According to rev-vdW-DF2, SiClI adspecies on the Si termination of C54 TiSi2(111) (remark: some starts fell apart, so it may be short-lived) has a shortest bond from adsorbate Si to surface Ti of 2.48 Å, a shortest bond from adsorbate Si to surface Si of 2.54 Å, a Cl-Si bond length within the adsorbate of 2.10 Å and a Si-I bond length within the adsorbate of 2.52 Å.